{"compound": "Sn2PbSi", "space_group": "P-6m2, hexagonal", "system": "-2% uniaxial strain along [0001]", "method": "r2SCAN+SOC", "remark": "doubtful", "DOS near EF (about ±0.2 eV) [states/eV per atom]": 0.135}